CdInPSe (space group R3m, rhombohedral), (11-20) slab, 4.2-Å-thick slab by vdW-DF -> ionisation energy 5.7 eV
BeCd2SeTe2 (space group I-4m2), (100) surface, 8.5 Å film by rev-vdW-DF2 -> ionisation energy 5.3 eV
CdHg3Se2Te2 (space group R3m, rhombohedral), (11-20) slab, 11.2-Å-thick slab by HSE06 -> ionisation energy 5.6 eV
HfZrVS6 (space group R3, rhombohedral), sheet, 1L by HSE06+D3(BJ) -> ionisation energy 6.7 eV
Ag2HfCl6 (space group P-31m, trigonal), sheet, thickness of 4 layers by optB88-vdW (remark: doubtful: the cell may not be fully relaxed) -> ionisation energy 7.2 eV
HfS2Br2 (space group C2/m), sheet, 2 layers by SCAN+rVV10 -> ionisation energy 6.3 eV
SrCaSi (space group F-43m, cubic), (110) slab, 12.9-Å-thick slab by vdW-DF-C09 -> ionisation energy 2.4 eV
Rb2PBr5 (space group I4mm, tetragonal), (100) slab, 15.4-Å-thick slab by mBEEF -> ionisation energy 6.2 eV